Calculated properties

(0001)-oriented Ba2La2Ac2Rh11 surface (space group P-3m1); DFT-PBE; specific surface energy: 0.24 J/m²
thallium cadmium chloride (space group Cmcm); r2SCAN+rVV10; crystallographic density Dx: 5.45 g/cm^3; formation energy with respect to competing phases: 7 meV per atom; cohesive energy per atom: 2.90 eV atom⁻¹ [observed: TlCdCl3 (phase not stated): density = 5.31 g/cm³]
BaPdGe3 (space group I4mm); r2SCAN+rVV10; volume: 21.5 Å^3/atom
BaCI (space group P21/c); rev-vdW-DF2; formation energy: -0.88 eV atom⁻¹